First-principles data

Q: What does DFT (r2SCAN) give for Ba2Au2Ge15 [I-4, #82]?
A: The net magnetic moment is 0.0 μB per atom.

Task: estimate the DFT (r2SCAN) result for La5RuTl2 [Pbam].
Answer: net magnetic moment 0.0 μB per atom

Task: estimate the r2SCAN+U result for double perovskite Ca2CrOsO6.
Answer: net magnetic moment 0.0 μB per atom

Q: What does r2SCAN+rVV10 give for SmBe2ScS5 [Amm2, #38] (remark: 4f moments left out)?
A: The net magnetic moment is 0.0 μB per atom.

Q: What does r2SCAN+rVV10 give for Zr3TaS8 [R-3m, #166]?
A: The net magnetic moment is 0.0 μB per atom.

Q: What does DFT (r2SCAN) give for Ga4O3 [C2/m, #12]?
A: The net magnetic moment is 0.0 μB per atom.

Task: estimate the DFT (r2SCAN) result for V2C [Pnnm].
Answer: net magnetic moment 0.0 μB per atom

Task: estimate the r2SCAN+U result for Cu4FeTiO6 [Cm, #8].
Answer: net magnetic moment 0.0 μB per atom

Task: estimate the DFT (r2SCAN) result for FeGaGe2 [P-3m1, #164] (remark: the magnetic order is undecided).
Answer: net magnetic moment 0.6 μB per atom

Task: estimate the r2SCAN+rVV10 result for ZrBr4 [P2/c].
Answer: net magnetic moment 0.0 μB per atom

Q: What does DFT (PBEsol) give for CoPd2Se2 [Ibam, #72]?
A: The net magnetic moment is 0.0 μB per atom.

Task: estimate the DFT (r2SCAN) result for (AsF3)(BF3) [P21/c].
Answer: net magnetic moment 0.0 μB per atom

Q: What does r2SCAN+rVV10 give for Ru2WO7 [Cmmm, #65]?
A: The net magnetic moment is 0.0 μB per atom.

Q: What does r2SCAN+rVV10 give for AlSn2Se5F [P21/c, #14]?
A: The net magnetic moment is 0.0 μB per atom.

Task: estimate the DFT (r2SCAN) result for Cu2Al2O5 [P2/m, #10].
Answer: net magnetic moment 0.0 μB per atom

Q: What does DFT (r2SCAN) give for Mn6Fe [R-3]?
A: The net magnetic moment is 0.0 μB per atom.

Task: estimate the DFT (r2SCAN) result for TeO2F2 [I41md, #109].
Answer: net magnetic moment 0.0 μB per atom

Task: estimate the DFT (r2SCAN) result for Ti7Ru5Os4Sb4 [R3m].
Answer: net magnetic moment 0.0 μB per atom

Task: estimate the r2SCAN+U result for Zn2Ti2O5 [Cmc21, #36].
Answer: net magnetic moment 0.0 μB per atom

Task: estimate the DFT (r2SCAN) result for Mg3TiO5 [P-1, #2].
Answer: net magnetic moment 0.0 μB per atom

Task: estimate the r2SCAN+rVV10 result for MoAgAsS [P-3m1, #164].
Answer: net magnetic moment 0.0 μB per atom

Task: estimate the DFT (r2SCAN) result for Ta3V [R-3m, #166].
Answer: net magnetic moment 0.0 μB per atom

Task: estimate the DFT (r2SCAN) result for BeCr2O4 [Fd-3m, #227].
Answer: net magnetic moment 0.0 μB per atom

Task: estimate the DFT (r2SCAN) result for Li7Fe4Co4As8 [Pmm2, #25] (remark: the magnetic order is undecided).
Answer: net magnetic moment 0.0 μB per atom